Computed values

Within RPBE//rev-vdW-DF2, the reaction Hf(N(CH3)2)4(NH3)* → Hf(N(CH3)2)3(NH3)* + N(CH3)2* on Hf/N-terminated HfN(100) (remark: this method puts whole depositions too far uphill) is found to have a reaction energy at infinite separation of the adsorbed species of -0.69 eV.
the reaction Ir(C2H4)2(Cp)* → Ir(C2H4)2* + (Cp)* on Ir(100) was studied in r2SCAN+rVV10//rev-vdW-DF2 (remark: this method puts whole depositions too far uphill; a bond is so stretched that an adsorbate may be little more than its pieces), where its reaction energy at infinite separation of the adsorbed species equals -4.46 eV.
Within ωB97M-V//r2SCAN+rVV10, the reaction H* + H* → H2(g) (recombinative desorption) at two bonded surface atoms (In-H and P-H) on otherwise clean InP(111)A-2×2 (1.80 nm² cell) (remark: not checked against measurements) is found to have an E_rxn to fully separated products of 0.20 eV, an energy change of reaction up to the adsorbed products of 0.13 eV and a product desorption energy of 0.07 eV.
Within RPBE//rev-vdW-DF2, the reaction MoO2Br2* → MoOBr2* + O* on Si-terminated Mo5Si3(110) (remark: this method puts whole depositions too far uphill) is found to have a reaction energy at infinite separation of the adsorbed species of -1.03 eV.
Within rev-vdW-DF2, the reaction CH2CC* → CHCC* + H* on Al-terminated NiAl(100) (remark: not checked against measurements) is found to have a reaction energy at infinite separation of the adsorbed species of -0.06 eV.
the reaction Al(CH3)3Cl* → Al(CH3)3* + Cl* on Rh(100) was studied in RPBE//rev-vdW-DF2 (remark: this method puts whole depositions too far uphill), where its reaction energy at infinite separation of the adsorbed species equals -0.69 eV.
Within r2SCAN+rVV10//rev-vdW-DF2, the reaction CH3CCHCCH3* → CH3CCHCCH2* + H* on Al-terminated Ni2Al3(10-11) (remark: not checked against measurements) is found to have a reaction energy at infinite separation of the adsorbed species of 0.09 eV.
the surface reaction SiHCl3* → SiHCl2* + Cl* over MnP-structured RhSi(011), Si-terminated, axes b < a < c, with a preadsorbed Rh density of 20.2 per nm² (1.58 nm² cell) was studied in RPBE//rev-vdW-DF2 (remark: not checked against measurements; an adsorbed state may be short-lived; it may split as it lands), where its reaction energy at infinite separation of the adsorbed species equals -2.36 eV.